Simulation summary

formula; space group; system; method; remark; result; experimental value
2H ε-gallium selenide; -; Ge on the Ga site (site 1 of 2), 1 in 16; PBE+D3(BJ); -; substitution energy 1.52 eV; -
trigonal NbTi2CAs2; P3m1, No. 156; Mn on the Ti site (6-fold site), 1 in 8; DFT-PBEsol; -; substitution energy 1.38 eV; -
trigonal Ge5Si2C; P3m1, No. 156; neutral C antisite on the Si site (next to 4 Ge), under -0.5% of biaxial strain in the (0001) plane (on the ordered crystal's own axes), 32-atom cell, from the pure elements; DFT (LDA); -; defect formation enthalpy ΔHf 1.84 eV; -
rhombohedral Rh-Pt compound RhPt; R-3m, No. 166; (10-10) facet, 4.7 Å film; DFT-PBE; -; vacuum work function 5.24 eV; -
orthorhombic Fe-Co compound Fe3Co; Cmmm, No. 65; (010) facet, 5.9 Å film; DFT-PBE; -; "N(E) within ~0.2 eV of EF 0.932 states/eV per atom; near-EF spin polarization -41.65 %; maximum site-projected spin moment 2.604 μ_B"; -
kyanite (Al2SiO5); P-1, No. 2; neutral Si vacancy (site 1 of 2), 32-atom cell; DFT (LDA); -; net magnetic moment of the simulation cell (spin only) 4 μ_B; -
monoclinic cadmium zinc oxide (Cd2Zn3O5); Cm, No. 8; -; DFT-PBEsol; -; "volumetric mass density 6.208 g cm⁻³; mean NN distance 2.011 Å; unit-cell parameter a 11.24 Å; unit-cell parameter b 3.336 Å; c-axis lattice parameter 8.252 Å; angle β between the conventional lattice vectors a and c 120.0 degrees"; -
orthorhombic gallium aluminum nitride (Ga3AlN4); Amm2, No. 38; neutral Al vacancy, 32-atom cell; DFT-PBEsol; doubtful: the moment doesn't fit the electron count, so bands are partly filled on this k-mesh; "calculated maximum gap around the Fermi energy 1.259 eV; calculated HOMO-LUMO gap 0.000 eV"; Al0.25Ga0.75N (alloy): optical gap 4.2 eV (film, nanostructure, 10 K, approximate absorption edge, waveguide layer in GaN quantum dot heterostructure, photoluminescence excitation)
monoclinic scandium indium nitride (Sc4InN5); C2/m, No. 12; -; DFT-PBEsol; -; minimum atomic pair distance r_min 2.186 Å; -
orthorhombic indium gallium arsenide (In4GaAs5); Imm2, No. 44; (100) facet, 8.6 Å film; DFT-PBEsol; -; E_vac − E_VBM 4.88 eV; -
cubic cesium potassium silver fluoride (Cs2KAgF6); Fm-3m, No. 225; Rb on the K site, 1 in 4; DFT-PBEsol; doubtful: the average over energy may be far from the value at the Fermi level itself, and can even change the other way; N(E) within ~0.4 eV of EF 0.546 states/eV per atom; -
trigonal NbTaAsP; P3m1, No. 156; -; MACE-MPA-0 (machine-learned potential); -; "Hill-averaged shear modulus GH 107.3 GPa; modulus of elasticity (Hill average) 269.7 GPa; elastic constant C11 269.6 GPa; elastic constant C12 109.5 GPa; elastic constant C13 132.3 GPa; elastic constant C33 413.1 GPa"; -
ScSb3SeTe5; Cm; sheet, 2 layers; PBE+D3(BJ); -; cleaving energy 0.48 J/m^2; -
monoclinic SnHfPb2Ag4Se8; C2, No. 5; -; DFT-PBE; -; "Sn–neighbour distance averaged over the 4 closest atoms 2.603 Å; Hf–neighbour distance averaged over the 4 closest atoms 2.535 Å"; -
trigonal Ag-Cu-Al compound Ag2CuAl; P3m1, No. 156; (11-20) facet, 7.1 Å film; DFT-PBEsol; -; calculated band gap 0.00 eV; -
rhombohedral Pt-Hg-Ga-Pb compound PtHg2GaPb2; R-3m, No. 166; (11-20) facet, 4.7 Å film; DFT-PBE; -; E_surf 0.33 J/m^2; -